Simulation summary

formula	space group	theory	remark	Curie–Weiss temperature [K]
La4SiSb2	I-42d, tetragonal	r²SCAN	-	84
NiV2Se5	Cmcm, orthorhombic	r²SCAN	-	49
ZnMnIrO6	P-31c, trigonal	r²SCAN	-	-309
Mn3O4(OH)2	C2/m	r2SCAN+U	-	-2.6
CuNiSe2	Pc, monoclinic	r²SCAN	-	58
Ca5Mn8O13	R3m, rhombohedral	r²SCAN	-	-355
V2RhPt	P4/mmm, tetragonal	r²SCAN	The state that began with all its spins parallel has lost its moments, and lies 12 meV per spin above this order in r2SCAN, which is far less than parallel spins do in the model. So its spins don't follow the model, and none of these values can be relied on	-330
YSc2Te	Cmcm, orthorhombic	r²SCAN	-	70